Calculated properties

amorphous SiO2 at an OH density of 4.1 per nm² on which Ru(cymene)(chd) has bound as O-Ru(cymene)(chd·H)* by taking H from a surface O-H*, reaction Ru(cymene)(chd·H)* + H2 → RuH(cymene)(chd·H)* + H* (with that H on an atom that held the fragment), 1.45 nm² cell, gas at 10 Pa by transition-state theory on r2SCAN+rVV10 (remark: not checked against measurements; a lower path may exist; one patch of a glass that a learned potential made; the precursor's own reaction is doubtful; the slab has a lower form) -> Arrhenius activation energy at 250 °C, relative to the adsorbed state 1.12 eV, log₁₀ of the Arrhenius prefactor for the surface reaction starting from the adsorbed state, in s⁻¹, at 250 °C 9.8, log10 of the rate constant from the adsorbed state in s⁻¹ at 250 °C -1.0, log10 of forward reaction events per site per second at 250 °C, disregarding the reverse reaction -7.3
clean (0001) facet of Ru, reaction Ru(tmm)(CO)3 → Ru(tmm)(CO)2* + CO* (Ru(tmm)(CO)3 = tricarbonyl(trimethylenemethane)ruthenium) at a full inhibitor layer of phenol (bound by phenol → C6H5O* + ½ H2; 2.5 per nm²), 1.57 nm² cell, gas at 10 Pa by transition-state theory on rev-vdW-DF2//r2SCAN+rVV10 (remark: not checked against measurements; from a constrained structure, not a true saddle; the inhibitors move aside, over an unknown barrier; the top may be a constrained point on the way into the layer; with estimated vibrations) -> Arrhenius activation energy at 250 °C, relative to the adsorbed state 1.53 eV, log10 of the rate constant from the adsorbed state in s⁻¹ at 250 °C -2.7, common logarithm of the rate coefficient for the reverse process (per second) at 250 °C 1.6, log10 of forward reaction events per site per second at 250 °C, disregarding the reverse reaction -12.3
bare TiN(100) slab, reaction C4H7O* + H2 → butanal + H* at a full inhibitor layer of butanal (bound by butanal → C4H7O* + ½ H2; 5.6 per nm²), 1.78 nm² cell, gas at 10 Pa by transition-state theory on r2SCAN+rVV10 (remark: this method missed its lab check on layers' densities and losses) -> Arrhenius activation energy at 250 °C, relative to the adsorbed state 0.75 eV, log₁₀ of the Arrhenius prefactor for the surface reaction starting from the adsorbed state, in s⁻¹, at 250 °C 12.5, log10 of the rate constant from the adsorbed state in s⁻¹ at 250 °C 5.3, common logarithm of the rate coefficient for the reverse process (per second) at 250 °C 12.0, Ea,des of the gaseous product at 250 °C (Arrhenius) 1.14 eV, lg(A/s⁻¹), desorption of the gaseous product, T = 250 °C 19.0
clean (111) facet of Cu, reaction HfI4 → HfI3* + I* at a full inhibitor layer of butylphosphonic acid (bound by BuPO3H2 → PC4H10O3* + ½ H2; 5.4 per nm²), 1.48 nm² cell, gas at 10 Pa by transition-state theory on optB88-vdW//r2SCAN+rVV10 (remark: not checked against measurements; a higher saddle may lie on the way; a surface atom is drawn up, over an unknown barrier; an inhibitor lifts off the surface, over an unknown barrier; an unconfirmed saddle; includes a rearrangement of the surface; the inhibitors move aside, over an unknown barrier; with estimated vibrations) -> Arrhenius activation energy at 250 °C, relative to the adsorbed state 0.14 eV, log10 of the rate constant from the adsorbed state in s⁻¹ at 250 °C 11.4, log10 of forward reaction events per site per second at 250 °C, disregarding the reverse reaction 1.4
clean (110) facet of W, reaction [C6H5N]H* + Hf(NEtMe)4 → [C6H5N]Hf(NEtMe)3* + HNEtMe (Hf(NEtMe)4 = tetrakis(ethylmethylamido)hafnium) at a full inhibitor layer of aniline (bound by aniline → C6H6N* + ½ H2; 2.7 per nm²), 1.48 nm² cell, gas at 10 Pa by transition-state theory on r2SCAN+rVV10 (remark: not checked against measurements; with estimated vibrations) -> Arrhenius activation energy at 250 °C, relative to the adsorbed state 0.62 eV, log₁₀ of the Arrhenius prefactor for the surface reaction starting from the adsorbed state, in s⁻¹, at 250 °C 9.4, log10 of the rate constant from the adsorbed state in s⁻¹ at 250 °C 3.5, common logarithm of the rate coefficient for the reverse process (per second) at 250 °C 11.1, log10 of the reaction probability at 250 °C -8.1
amorphous HfO2 surface bearing 6.7 OH groups per nm², reaction [C4H7O2]* + Hf(NMe2)4 → NMe2* + [C4H7O2]Hf(NMe2)3* (Hf(NMe2)4 = tetrakis(dimethylamido)hafnium) at a full inhibitor layer of butanoic acid (bound by nPrCOOH + OH* → C4H7O2* + H2O; 5.0 per nm²), 1.19 nm² cell, gas at 10 Pa by transition-state theory on r2SCAN+rVV10 (remark: not checked against measurements; from a constrained structure, not a true saddle; one patch of a glass that a learned potential made; with estimated vibrations) -> Arrhenius activation energy at 250 °C, relative to the adsorbed state 3.23 eV, log₁₀ of the Arrhenius prefactor for the surface reaction starting from the adsorbed state, in s⁻¹, at 250 °C 7.5, log10 of the rate constant from the adsorbed state in s⁻¹ at 250 °C -23.6, log10 of the reaction probability at 250 °C -37.0